Crystal & Method & Effective density of valence states at 300 K [per cm³] & Distance to the next valence band of its spin [eV] & Distance to the valence top of the other spin [eV] \\
\hline
post-perovskite iron sesquioxide & r²SCAN+U & 2.5e+19 & 0.66 & 0.30 \\
apatite-type Ba5Mn3O12F & r²SCAN+U & 3.9e+20 & 0.00 & 0.03 \\